Calculations on zinc-blende GaP in F$\bar{4}$3m (biaxially strained by +1% in the (110) plane) with PW91 yield an electron effective mass of 0.09 m_e. Experimentally, unstrained GaP (zincblende, F-43m) has an electron mass of 0.35 m_e.
With LDA, we obtain for a two-dimensional (2D) nanosheet of GaIn$_3$Te$_2$Se$_2$ (-2% in-plane uniaxial strain perpendicular to the shortest lattice vector) a calculated band gap E$_g$ of 1.2 eV.
With PBEsol+D3(BJ), we obtain for PbCsCl$_2$Br perovskite in P4/mmm an E$_f$ of -1.6 eV atom⁻¹.
With PBE0, we obtain for delafossite InCuO$_2$ a calculated band gap E$_g$ of 2.2 eV.